Computed values

TiN(111)/orthorhombic Hf₀.₅Zr₀.₅O₂/TiN(111) stack with 5.6 additional O atoms per nm², Ti atom (bonded to 5 N at 2.04 to 2.14 Å; 2.2 Å from the defect's centre; 2.3 Å into the electrode from the electrode's outer plane that the polarization points towards) at an N vacancy (3.5 Å into the electrode from the electrode's outer plane that the polarization points towards) in a stack / DFT-r2SCAN (remark: one small model of the interface; the oxide has a head-to-head domain wall) / q_Bader(Ti) in the ground state 1.56 e
bare TiSi₂ (001) substrate (C54 phase), surface Ti atom (bonded to 7 Si, and to Br of the adsorbate; level with the adsorbate-free surface's top heavy atom) beside adsorbed atomic Br, coverage 0.64 per nm² / r2SCAN on r2SCAN+rVV10 geometries (remark: the thin slab distorts; the surface is metastable, as it has a lower form; includes a rearrangement of the slab; a bond of the surface opens) / ground-state q_Bader(Ti) 1.29 e / final-state partial charge on Ti from Bader analysis, including the charge of the core hole 0.89 e
bare rutile TiO2(110), surface Ti atom (bonded to 5 O, and to N of the adsorbate; 1.2 Å below the adsorbate-free surface's top heavy atom; one of 2 alike) beside reacted Hf(NMe2)4 (split into C6H18HfN3 (on O and Ti) and C2H6N (on Ti)), coverage 0.87 per nm² / r2SCAN on r2SCAN+rVV10 geometries (remark: other products may be lower) / ground-state q_Bader(Ti) 2.30 e / CLS_max − CLS_min for Ti 2p3/2 over like atoms (initial state) 0.06 eV
Ti atom dissolved interstitially in amorphous ZrB₂, relaxed from the largest voids, mean over sites / DFT-r2SCAN (remark: a learned potential made the glass) / q_Bader(Ti) at the energy minimum 1.13 e / Ti Bader volume at the local minimum 10.6 Å^3 / m_Ti at the local minimum 0 Bohr magnetons / shortest interatomic distance from Ti after relaxation 2.17 Å
TiN(001)/monoclinic ZrO₂(010)/TiN(001) capacitor with excess oxygen (5.5 atoms/nm²), Ti atom (bonded to 1 O at 1.98 Å and 5 N at 2.03 to 2.18 Å; 2.9 Å from the defect's centre; in the electrode's outer plane) at N on O's site (0.7 Å outside the electrode's outer plane) in a stack / DFT-r2SCAN (remark: one small model of the interface; includes a wider rearrangement of the stack; atoms move off their sites) / q_Bader(Ti) in the ground state 2.08 e
pristine Ti(0001), surface Ti atom (bonded to H and 9 Ti, and to O of the adsorbate; 0.1 Å above the adsorbate-free surface's top heavy atom) beside the adsorbed product of the step H2O → OH* + H* (H2O dissociates at a bond to H), coverage 0.84 per nm² / r2SCAN on r2SCAN+rVV10 geometries (remark: the product may have lower forms) / ground-state q_Bader(Ti) 0.32 e / final-state partial charge on Ti from Bader analysis, including the charge of the core hole -0.27 e